Computed values

HSE06-D3(BJ)//r²SCAN+rVV10 gives the reaction Ru(EtCp)* + H2 → RuH(EtCp)* + H* (with that H on an atom that held the fragment) on amorphous SiO2 with 4.1 OH per nm², carrying the product of O-H* + Ru(EtCp)(dmpd) → O-Ru(EtCp)* + Hdmpd (slab cell with a surface area of 1.45 nm²) (remark: not checked against measurements; one patch of a glass that a learned potential made; the precursor's own reaction is doubtful; the reference surface isn't in its lowest form; the reference surface relaxed to a lower form; the slab has a lower form) an Ea from the adsorbed state of 0.84 eV and a saddle-point energy relative to the isolated reactants of 0.44 eV.
r²SCAN on HSE06 geometries gives the vacancy-H pair (V_Zn–H_i) in wurtzite zinc oxide [P63mc] (charge +1, spin 1, about Cs symmetry, nucleus: O with 4 Zn at 1.95 to 1.99 Å, 3.04 Å from the atom with the most spin, mean of 2 alike) (remark: in a test radical the isotropic part was over 25% off the all-electron value) a ¹⁷O isotropic hyperfine coupling constant of -2.58 MHz and an anisotropic ¹⁷O hyperfine coupling constant b (A∥ = a + 2b) of -3.82 MHz.
r²SCAN on HSE06 geometries predicts that As at the O position (AsO) in monoclinic hafnia [P21/c] (charge +2, spin 1/2, on the O site with 3 Hf at a mean 2.08 Å, about C1 symmetry, nucleus: O with 3 Hf at 2.03 to 2.14 Å, 2.67 Å from the atom with the most spin) (remark: this charge is never the stable one) has a nuclear quadrupole coupling constant of ¹⁷O of -0.74 MHz and a local spin population from Voronoi analysis of 0.043 electrons.
r²SCAN on HSE06 geometries gives Sn on Ga's site next to a vacancy of Zn in InGaZnO4 [P2/m] (Ga and Zn ordered in rows, charge 0, spin 1/2, about C1 symmetry, nucleus: In with 6 O at 2.13 to 2.21 Å, 2.2 Å from the atom with the most spin) (remark: this charge is never the stable one; the isotropic part lacks core polarization) a Fermi contact hyperfine parameter a of ¹¹⁵In of -131 MHz and a b(¹¹⁵In) (A∥ = a + 2b) of -1.23 MHz.
ωB97M-V//ωB97X-D3(BJ) predicts that the gas-phase dissociative electron attachment e⁻ + CuHF → CuH⁻ + F (remark: not checked against measurements) has a reaction threshold energy from thermochemistry at 0 K of 3.02 eV.
r²SCAN+rVV10 gives tetrakis(dimethylamido)hafnium adsorbed on a full inhibitor layer of bis(dimethylamino)dimethylsilane (bound by SiMe2(NMe2)2 → SiC4H12N* + C2H6N*; 1.3 per nm²), less one molecule per cell, on W (110), bare (slab cell with a surface area of 1.48 nm²) a nearest-neighbour distance from the molecule's Hf to surface W of 3.20 Å, a nearest-neighbour distance from the molecule's N to surface W of 2.24 Å, a z-position of the precursor Hf relative to the top heavy atom of the undisturbed layer of -0.7 Å and a net QTAIM (Bader) charge of the adsorbed species of -0.26 e.
RPBE//r²SCAN+rVV10 gives the etch step *CuF + *F → CuF2(g) (the Cu is an adatom, and takes F from the terrace) on Cu(100) with 8.9 F/nm² on the terrace (A = 1.01 nm² per surface cell) (remark: not checked against measurements; the open-shell product is less sure) an overall reaction energy to the desorbed products of 0.72 eV and an energy to desorb the gaseous product of 1.52 eV.
HSE06 gives S-site Hf in free-standing 1T-HfS2 single layer (remark: such sites, shapes and spins missed their lab check) a net spin magnetic moment (q = +2) of 2 μB, a net spin magnetic moment (q = +1) of 1 μB, a net spin magnetic moment (q = -1) of 1 μB and a net spin magnetic moment (q = -2) of 0.0 μB.
r²SCAN+rVV10 predicts that fluorinated α-Al2O3(0001) with 15.3×10¹⁴ bridging F/cm², after adsorbing 5.8×10¹⁴ HF/cm² (A = 1.37 nm² per surface cell) (remark: a rebuilt layer, which a real surface needn't reach) has an average Bader charge before modification on lifted surface Al bonded to 2 added F of 2.62 e, a mean Bader charge of lifted surface Al bonded to 2 F from the added atoms, after modification of 2.64 e, a mean length of the intact back bonds to F, O before the modification (lifted surface Al bonded to 2 F of the added atoms) of 1.798 Å and a mean length of the intact back bonds to F, O after the modification (lifted surface Al bonded to 2 F of the added atoms) of 1.830 Å.
scalar-relativistic CCSD(T) gives an isolated pair of neutral Fe and Ag atoms (lowest electronic state found, relative to the separate atoms) (remark: not checked against measurements; less sure, as one determinant describes the pair poorly) a V(r = 1.4 Å) of 23.33 eV, a V(r = 2 Å) of 0.754 eV and a V(r = 2.2 Å) of -0.326 eV.
rev-vdW-DF2 gives Al(CH2CHCH2)(CH3)2* dissociation into Al(CH3)2* and CH2CHCH2* on the Al/Co-terminated CoAl(110) surface (remark: this method missed its lab check; a bond is so stretched that an adsorbate may be little more than its pieces; only an estimate, as no saddle converged) a reaction barrier measured from the adsorbed reactant of 0.07 eV.
HSE06 on r²SCAN geometries predicts that B_Si at the 90° Shockley partial in silicon [Fd-3m] (Burgers vector 1/6⟨112⟩, line along ⟨110⟩, glide plane (111), core structure: glide set, with the single-period reconstruction, one defect per 15.4 Å of line) (remark: the same calculation in r2SCAN missed its lab check) has a binding energy to the dislocation (positive = attractive) at a Fermi level 0.1 eV above the VBM of 0.44 eV and a binding energy to the dislocation (positive = attractive) at a Fermi level 0.98 eV above the VBM of 0.44 eV.
r²SCAN+rVV10 predicts that the reaction CoCp(CO)2 → CoCp(CO)2* (between the inhibitors; CoCp(CO)2 = dicarbonyl(cyclopentadienyl)cobalt) at a full inhibitor layer of bis(dimethylamino)dimethylsilane (bound by SiMe2(NMe2)2 → SiC6H17N2* + ½ H2; 1.9 per nm²) on bare Ru(0001) (1.57 nm² cell) (remark: not checked against measurements; the inhibitors move aside, over an unknown barrier; the top may be a constrained point on the way into the layer) has a saddle-point energy relative to the isolated reactants of -0.31 eV and an Ea from the adsorbed state of 0.23 eV.
r2SCAN predicts that C solute at the Σ9(221)[1-10] STGB in bcc Mo (most compressed Mo substitutional site, solute coverage 1/0.89 nm⁻²) (remark: this method missed its lab check) has a solute segregation energy, referenced to an interstitial site in bulk Mo (negative values favour segregation) of -1.38 eV.
r²SCAN+rVV10//rev-vdW-DF2 gives AlCl3I* -> AlCl2I* + Cl* on γ-TiAl(110) with Al termination (remark: the same calculation in rev-vdW-DF2 missed its lab check; only an estimate, as no saddle converged; the slab's lower magnetic state isn't used) a reaction barrier measured from the adsorbed reactant of 0.67 eV.
scalar-relativistic r²SCAN predicts that a neutral He atom interacting with a neutral Be atom in vacuum (lowest electronic state found, head-on collision, vs. center-of-mass energy) (remark: not checked against measurements) has a minimum internuclear distance at a collision energy of 1000 eV of 0.0790 Å.